DFT results

Pm-3m KZnF3(100) on Pm-3m CsPbBr3(100) by r²SCAN+rVV10 -> interface separation energy 0.988 J/m2, shortest film–substrate distance 2.51 angstrom, interfacial dipole -0.305 eV
P63/mmc Ti2GaC(0001) on P63/mmc V2GaC(0001) by r²SCAN+rVV10 -> interface separation energy 5.47 J/m2, shortest film–substrate distance 2.77 angstrom, contact potential difference (CPD) 0.379 eV
NiAs on CdSe(0001) by r²SCAN with HSE06 band edges (remark: this method failed a lab check: a barrier's change between two contacts on one III–V crystal; this method failed a lab check: a barrier's change between two nitrides or other such compounds on Si or Ge) -> n-SBH 0.302 eV, p-SBH 1.11 eV
Ta2N3Cl(001) surface (C2/m, No. 12) by DFT (r2SCAN) -> IP 6.9 eV
LaRhO3(001) with a LaScO3(100) overlayer by r²SCAN+rVV10 with HSE06 band edges -> valence band lineup (film measured from the substrate) -1.58 eV, conduction band lineup (film measured from the substrate) 2.11 eV
Bi2O2Se(103) with a KTaO3(110) overlayer by r²SCAN+rVV10 with HSE06 band edges -> valence band lineup (film measured from the substrate) -1.97 eV, conduction band lineup (film measured from the substrate) 0.506 eV
Ta2Si(101) deposited on AlN(10-10) by r²SCAN+rVV10 -> shortest film–substrate distance 1.86 angstrom, interfacial dipole 0.235 eV
Ca4Bi2O9 (P-3c1) by DFT (r2SCAN) -> heat of formation -2.3 eV per atom
InxGa1−xAs (x = 0.4375)/InxAl1−xAs (x = 0.5), strained to In0.5Al0.5As (001) by HSE06 with spin–orbit coupling -> conduction band lineup (second layer measured from the first layer) 0.498 eV, valence band lineup (first layer measured from the second layer) 0.302 eV, calculated energy gap of the first layer 0.645 eV, calculated energy gap of the second layer 1.44 eV
Li deposited on BeTe(001) by r²SCAN with HSE06 band edges (remark: this method failed a lab check: a barrier's change between two contacts on one III–V crystal; this method failed a lab check: a barrier's change between two nitrides or other such compounds on Si or Ge) -> n-SBH 0.480 eV, p-SBH 1.93 eV
film of Nb3Pt(100) on ZnAl2S4(100) by r²SCAN+rVV10 with HSE06 band edges (remark: this method failed a lab check: a barrier's change between two metals on one substrate) -> n-SBH 0.637 eV, p-SBH 2.77 eV
Pnma YScO3(110) on P63mc GaN(10-10) by r²SCAN+rVV10 with HSE06 band edges -> valence band lineup (film measured from the substrate) -1.20 eV, conduction band lineup (film measured from the substrate) 1.90 eV